First-principles data

PBEsol gives an anatase cell of 8 TiO2 units with scandium replacing 1 of the titanium atoms and 1 H in the interstices (lowest-energy configuration found, relaxed at zero stress, space group Cm, ideal anatase axes a ≤ b, single domain, clamped, 0 K) (remark: the same calculation in r2SCAN+rVV10 missed its lab check) an a-axis relative permittivity between −1 and +1 MV/cm of 58.6, a P(1 MV/cm) − P(0) along a in the stiffer sense of 5.02 μC cm⁻², an energy-storage density W at E = 1 MV/cm (E ∥ a, stiffer sense) of 2.46 J/cm³, a polarization change ΔP along a under 1 MV/cm applied in the dielectrically softer sense of 5.18 μC cm⁻² and an ESD at 1 MV/cm along a (softer bias polarity) of 2.57 J/cm³.
r²SCAN with a full core hole predicts that an O atom (neighbours Zn at 1.93 Å (which has 4 O), Zn at 2.08 Å (4 O), In at 2.13 Å (4 O), In at 2.48 Å (6 O); 1.81 Å from the defect) at an O vacancy (charge +2; the missing O was bonded to 4 In; nearest metals In at 2.2 Å, In at 2.5 Å, In at 2.6 Å, In at 2.6 Å and Zn at 2.9 Å) in amorphous In-Zn-O with In:Zn = 1:3 (broadening width 1 eV, energies corrected to reproduce the experimental peak in ZnO) (remark: such values missed their lab check; a learned potential made the glass) has an onset energy of the oxygen K-edge NEXAFS spectrum at the 0.25 Mb level of 531.69 eV, a spectral centroid Ec of the oxygen K-edge absorption in the range 528 to 548 eV of 538.00 eV, an O K-edge XANES peak energy (peak 1 of 2) of 533.4 eV and a photon energy of O K-edge absorption peak 2 of 2 of 542.4 eV.